Crystal	Symmetry	Theory	Remark	Energy of mixing from TaNbO5 and TaVO5 in the Pmc21 structure [meV/atom]
VNbTa2O10	Pm, no. 6	PET-OMat-S (machine-learned potential)	doubtful: the cell and its end members may not have kept one structure	7.783